Simulation summary

We ran DFT-HSE06 on Rb2AgCuTe2 [P-6m2] and found that its average electron effective mass is 0.14 m_0.